DFT results

We ran DFT-PBEsol on Pt2Ag in I4/mmm and found that its Debye temperature (elastic) is 247.7 K. When Li2AgAuP4 in P1 is calculated with DFT-PBEsol, the volume per atom is 17.0 Å^3/atom.